DFT results

We ran LDA on a neutral missing Sn atom (V<sub>Sn</sub>) (3-fold site) in rhombohedral Sn<sub>2</sub>NaKCl<sub>6</sub> (space group R3, No. 146) (30-atom cell, from the pure elements) (remark: doubtful: it includes the strain energy of another functional's geometry) and found that its energy of formation is 1.70 eV.

When Te-site As (As<sub>Te</sub>) (site 1 of 5) in tetragonal SnPb<sub>6</sub>Se<sub>2</sub>Te<sub>5</sub> (space group I4mm, No. 107) (4% As) is calculated with HSE06 (remark: doubtful: the cells may differ in a second way, such as a distortion that only some of them made, so their differences needn't come from the stated change), the calculated largest gap near E<sub>F</sub> is 0.822 eV.

We ran PBEsol on orthorhombic Al<sub>6</sub>Co<sub>5</sub>Ir (space group Cmmm, No. 65) and found that its calculated E<sub>g</sub> is 0.00 eV.

When the monoclinic SnGe (100) surface (space group P2<sub>1</sub>, No. 4) (12.6 Å film, hydrogen-capped) is calculated with HSE06, the slab thickness between the outermost non-H nuclei is 11.76 Å and the closest contact distance among atoms other than hydrogen is 2.481 Å.

When Ta-site Sc (Sc<sub>Ta</sub>) in trirutile nickel tantalate (1 in 8) is calculated with r²SCAN+rVV10, the total spin magnetic moment of the cell is 6 Bohr magnetons and the largest local magnetic moment (spin contribution) is 1.667 Bohr magnetons.

We ran r2SCAN on Yb-site Hf (Hf<sub>Yb</sub>) in tetragonal Au<sub>2</sub>Yb (space group I4/mmm, No. 139) (1 in 9) and found that its unit-cell parameter a is 3.695 Å, its lattice parameter c is 8.998 Å, its doped-site bond distance d<sub>avg</sub>, averaged over the 10 nearest neighbours is 2.930 Å and its atomic volume change ΔΩ/Ω<sub>0</sub> is -1.699 %.

We ran MACE-MPA-0 (machine-learned potential) on monoclinic Al<sub>6</sub>As<sub>5</sub>Se (space group C2/m, No. 12) and found that its formation energy from the elements is -0.30 eV per atom.

We ran HSE06 on Ge-site Sc (Sc<sub>Ge</sub>) in stannite-type HgCu<sub>2</sub>GeS<sub>4</sub> (1 in 4) and found that its calculated largest gap near E<sub>F</sub> is 1.308 eV and its calculated E<sub>LUMO</sub> − E<sub>HOMO</sub> is 0.000 eV. In the lab, undoped HgCu2GeS4 (high-temperature orthorhombic, Pmn21) shows a band gap of 1.6 eV.